PBEsol on rescaled r2SCAN geometries run on tetragonal WSi2 (space group I4/mmm), free-standing 1.19 nm thick (101) film, 12-atomic-layer slab, both surfaces Si-terminated, unrelaxed spacing of 0.99 Å to the subsurface W layer, T = 300 K, transport along [010] (remark: not checked against measurements) finished: ballistic conductance per width (Fermi level shifted by -0.2 eV) = 9.17 G₀/nm, ballistic conductance per width (Fermi level shifted by -0.1 eV) = 8.41 G₀/nm, ballistic conductance per width (Fermi level shifted by +0.1 eV) = 6.85 G₀/nm, ballistic conductance per width (Fermi level shifted by +0.2 eV) = 5.47 G₀/nm
RPBE on rescaled r2SCAN geometries run on cubic Mo (space group Im-3m), free-standing 0.16 nm thick (100) film, 1-atomic-layer slab, [001] transport direction, 300 K (remark: not checked against measurements; the relaxation wasn't fully converged) finished: ballistic conductance per width (Fermi level shifted by -0.2 eV) = 4.17 G₀/nm, ballistic conductance per width (Fermi level shifted by -0.1 eV) = 3.72 G₀/nm, ballistic conductance per width (Fermi level shifted by +0.1 eV) = 3.49 G₀/nm, ballistic conductance per width (Fermi level shifted by +0.2 eV) = 4.09 G₀/nm
PBEsol on rescaled r2SCAN geometries run on orthorhombic TiSi2 (space group Fddd), free-standing 1.85 nm thick (010) film, a < b < c, 27 atomic layers thick, both surfaces Si-terminated, cut 0.72 Å above the next Ti plane, T = 300 K, transport along [10-1] (remark: not checked against measurements) finished: ballistic conductance per width = 10.5 G₀/nm, ballistic conductance per cross-sectional area = 0.441 ×10¹⁵ S/m², ratio to the bulk's ballistic conductance per area = 0.754, ratio to the bulk's conductivity (at the same constant relaxation time) = 0.506
RPBE on rescaled r2SCAN geometries run on hexagonal MoP (space group P-6m2), free-standing 1.13 nm thick (11-20) film, [0001] transport, 7 ML slab, 300 K (remark: not checked against measurements; functionals differ widely on its moments; very sensitive to the Fermi level) finished: ballistic conductance per width = 5.99 G₀/nm, ballistic conductance per cross-sectional area = 0.407 ×10¹⁵ S/m², ratio to the bulk's ballistic conductance per area = 0.553, ratio to the bulk's conductivity (at the same constant relaxation time) = 0.247
PBEsol + non-self-consistent spin-orbit coupling on rescaled r2SCAN geometries run on tetragonal NbAs (space group I4_1md), free-standing 0.45 nm thick (112) film, thickness: 4 atomic layers, surfaces: nonequivalent, top termination: Nb, temperature: 300 K, current direction: [11-1] (remark: not checked against measurements; gapped, so only thermal carriers conduct and the value is very unsure) finished: ballistic conductance per width = 0.212 G₀/nm, ballistic conductance per cross-sectional area = 0.0365 ×10¹⁵ S/m², ratio to the bulk's ballistic conductance per area = 1.27, ratio to the bulk's conductivity (at the same constant relaxation time) = 0.838
PBEsol on rescaled r2SCAN geometries run on Ru (space group P63/mmc), free-standing 0.64 nm thick (0001) film, 3 atomic layers, with 7.9 Cl atoms/nm² adsorbed in an ordered layer on the top face, 300 K, current along [1-100] (remark: not checked against measurements; the adsorbed atoms are so close that they probably repel and overlap) finished: ballistic conductance per width (Fermi level shifted by -0.2 eV) = 12.5 G₀/nm, ballistic conductance per width (Fermi level shifted by -0.1 eV) = 12.6 G₀/nm, ballistic conductance per width (Fermi level shifted by +0.1 eV) = 11.9 G₀/nm, ballistic conductance per width (Fermi level shifted by +0.2 eV) = 12.0 G₀/nm
RPBE on rescaled r2SCAN geometries run on RhAl (space group Pm-3m), free-standing 1.05 nm thick (110) film, 5 atomic layers, with 8 Cl atoms/nm² adsorbed in an ordered layer on the top face, 300 K, current along [1-10] (remark: not checked against measurements; the adsorbed atoms are so close that they probably repel and overlap) finished: ballistic conductance per width (Fermi level shifted by -0.2 eV) = 5.17 G₀/nm, ballistic conductance per width (Fermi level shifted by -0.1 eV) = 5.08 G₀/nm, ballistic conductance per width (Fermi level shifted by +0.1 eV) = 4.47 G₀/nm, ballistic conductance per width (Fermi level shifted by +0.2 eV) = 4.31 G₀/nm
PBEsol on rescaled r2SCAN geometries run on tetragonal Al2Cu (space group I4/mcm), free-standing 1.13 nm thick (110) film, 11-atomic-layer slab, both surfaces Al-terminated, unrelaxed spacing of 0.77 Å to the subsurface Cu layer, T = 300 K, transport along [001] (remark: not checked against measurements) finished: ballistic conductance per width (Fermi level shifted by -0.2 eV) = 15.2 G₀/nm, ballistic conductance per width (Fermi level shifted by -0.1 eV) = 14.5 G₀/nm, ballistic conductance per width (Fermi level shifted by +0.1 eV) = 14.4 G₀/nm, ballistic conductance per width (Fermi level shifted by +0.2 eV) = 15.7 G₀/nm